DFT results

Within GGA-PBE, MnP-type NiSi (under biaxial strain of -0.5% in the (100) plane) is found to have a density of electronic states g(E) within roughly 0.2 eV on either side of the Fermi level of 0.287 states/eV per atom, a total energy per atom referenced to zero strain of 0.556 meV/atom and an average of the two in-plane principal stresses (tension taken as positive) of -1.440 GPa.
MoAl2 in P4/mmm (+0.75% biaxial strain in the (001) plane) was studied in r²SCAN, where its density of electronic states g(E) within roughly 0.2 eV on either side of the Fermi level equals 0.458 states/eV per atom, its average vF equals 4.362 10⁵ m/s, its total energy per atom referenced to zero strain equals 1.374 meV/atom and its average of the two in-plane principal stresses (tension taken as positive) equals 1.520 GPa.
Within r²SCAN, Ta2MoVC4 in R-3m, no. 166 (under biaxial strain of +0.5% in the (0001) plane) is found to have a density of electronic states g(E) within roughly 0.2 eV on either side of the Fermi level of 0.341 states/eV per atom.
ordered Ta0.25Nb0.75C in Cmmm, no. 65 (lattice fixed to that of TaNb3N4) was studied in LDA (VWN), where its density of electronic states g(E) within roughly 0.2 eV on either side of the Fermi level equals 0.333 states/eV per atom.
Within r²SCAN, NaHgCl3 in Pm-3m, no. 221 is found to have a density of electronic states g(E) within roughly 0.2 eV on either side of the Fermi level of 0.035 states/eV per atom.
SnCdS2 in P4mm, no. 99 (at a pressure of 1 GPa) was studied in LDA (remark: doubtful), where its density of electronic states g(E) within roughly 0.2 eV on either side of the Fermi level equals 0.258 states/eV per atom.
HfTiGe2Si2 in F222 was studied in PW91, where its density of electronic states g(E) within roughly 0.2 eV on either side of the Fermi level equals 0.359 states/eV per atom.
rock-salt LaS in Fm-3m, no. 225 (under biaxial strain of +1% in the (001) plane) was studied in GGA-PBE, where its density of electronic states g(E) within roughly 0.2 eV on either side of the Fermi level equals 0.603 states/eV per atom, its average vF equals 6.621 10⁵ m/s, its total energy per atom referenced to zero strain equals 3.140 meV/atom and its average of the two in-plane principal stresses (tension taken as positive) equals 1.991 GPa.
Within GGA-PBE, IrCu6Al in R-3m is found to have a density of electronic states g(E) within roughly 0.2 eV on either side of the Fermi level of 0.511 states/eV per atom.
Within r²SCAN, CuO in P42/mmc (+1.5% biaxial strain in the (001) plane, other dimensions held) is found to have a density of electronic states g(E) within roughly 0.2 eV on either side of the Fermi level of 0.541 states/eV per atom and an average vF of 3.035 10⁵ m/s.
Within LDA, GdAgGe in P-62m (+0.8% biaxial strain in the (0001) plane) is found to have a density of electronic states g(E) within roughly 0.2 eV on either side of the Fermi level of 0.185 states/eV per atom, an electron spin polarization in an energy window around EF of -17.10 % and a highest spin moment of any atom of 6.934 μ_B.
L21 LaAg2In (+3% biaxial (110) strain at constant perpendicular cell length) was studied in r²SCAN, where its density of electronic states g(E) within roughly 0.2 eV on either side of the Fermi level equals 0.399 states/eV per atom, its average vF equals 6.261 10⁵ m/s, its total energy per atom referenced to zero strain equals 18.45 meV/atom and its average of the two in-plane principal stresses (tension taken as positive) equals 3.904 GPa.
PtCo3Ge2Si2 in Pm, no. 6 (+1% [001] uniaxial strain) was studied in WC, where its density of electronic states g(E) within roughly 0.2 eV on either side of the Fermi level equals 0.383 states/eV per atom.
Within GGA-PBE, CuIn in R-3m (at 15 GPa) is found to have a density of electronic states g(E) within roughly 0.2 eV on either side of the Fermi level of 0.338 states/eV per atom and an average vF of 11.92 10⁵ m/s.
Li2CdPb in Fm-3m was studied in GGA-PBEsol, where its density of electronic states g(E) within roughly 0.2 eV on either side of the Fermi level equals 0.325 states/eV per atom, its average vF equals 10.60 10⁵ m/s, its G_VRH equals 19.11 GPa, its VRH Young's modulus equals 48.99 GPa, its stiffness matrix element C11 equals 47.08 GPa and its stiffness matrix element C12 equals 32.63 GPa.
Ti2ZrMoC4 in C2/m, no. 12 was studied in r²SCAN, where its density of electronic states g(E) within roughly 0.2 eV on either side of the Fermi level equals 0.330 states/eV per atom.